Computed values

CaTe3O8 (No. 15) was studied in HSE06, where its calculated least direct gap equals 3.76 eV, its calculated band gap with spin-orbit coupling equals 3.65 eV and its calculated least direct gap with spin-orbit coupling equals 3.72 eV. ZnBeTe2 (Pna21) was studied in HSE06, where its calculated least direct gap equals 2.76 eV, its calculated band gap with spin-orbit coupling equals 2.44 eV and its calculated least direct gap with spin-orbit coupling equals 2.44 eV. PdLa6Cl11 (No. 12) was studied in HSE06, where its calculated least direct gap equals 0.53 eV. Within HSE06, VBaAsO6 (No. 149) is found to have a calculated least direct gap of 2.93 eV and a calculated band gap with spin-orbit coupling of 2.92 eV. Within r2SCAN+rVV10, C11H12O2S2 (No. 4) is found to have a calculated least direct gap of 2.91 eV. Within HSE06, SnIrPa (No. 216) is found to have a calculated least direct gap of 1.07 eV, a calculated band gap with spin-orbit coupling of 0.66 eV and a calculated least direct gap with spin-orbit coupling of 0.95 eV. Within HSE06, Ti4Ba3O9 (No. 5) is found to have a calculated least direct gap of 1.69 eV. Er7C2NI12 (No. 2) was studied in HSE06 (remark: 4f levels left out), where its calculated least direct gap equals 1.83 eV, its calculated band gap with spin-orbit coupling equals 1.81 eV and its calculated least direct gap with spin-orbit coupling equals 1.82 eV. C10H12N2O3 (No. 4) was studied in r2SCAN+rVV10, where its calculated least direct gap equals 4.43 eV. NbVO4 (Cmm2) was studied in HSE06, where its calculated least direct gap equals 2.66 eV. CoZnGe2O6 (No. 2) was studied in HSE06, where its calculated least direct gap equals 3.01 eV. Within HSE06, LiH2SI (No. 51) is found to have a calculated least direct gap of 4.97 eV, a calculated band gap with spin-orbit coupling of 4.49 eV and a calculated least direct gap with spin-orbit coupling of 4.65 eV. Within HSE06, Sc2PmLi3S6 (No. 12) (remark: 4f levels left out) is found to have a calculated least direct gap of 3.12 eV. Rb4MnF6 (R-3c) was studied in r2SCAN+U, where its calculated least direct gap equals 3.68 eV. Within HSE06, CoSr3O5 (No. 140) is found to have a calculated least direct gap of 2.08 eV. Within HSE06, Na2CoH2F8 (C2/m) is found to have a calculated least direct gap of 3.83 eV.